DFT results

formula  symmetry  functional  remark  energy of mixing from TiCu3 and TiAg3 in the Fm-3m structure [meV/atom]
Ti4Cu9Ag3  Pm-3m, no. 221  DFT (r2SCAN)  doubtful: the cell and its end members may not have kept one structure  15.76